The Cu_Zn-N_O associate in B4 zinc oxide (+3 charge state, S = 1/2, symmetry close to Cs) was studied in r2SCAN on HSE06 geometries (remark: may be spin-contaminated), where its net unpaired spin on all copper atoms combined equals -0.17 electrons, its net unpaired spin on all nitrogen atoms combined equals 0.84 electrons, its net unpaired spin on all oxygen atoms combined equals 0.30 electrons and its net unpaired spin on all zinc atoms combined equals 0.03 electrons.